Formula	Symmetry	System	Method	Volume per atom [Å^3/atom]
Cs5Te3	I4/m	-	r²SCAN+rVV10	47.7
V3Cr3BP2	P-62m	without spin polarization	r²SCAN	11.1
Cs2CrO3	Cmce	-	r²SCAN+U	21.7
EuIrAs	I41md	-	r²SCAN	21.6